First-principles data

We ran r2SCAN on monoclinic Mg5Y (C2/m, No. 12) and found that its shortest distance from Mg to another atom is 3.005 Å.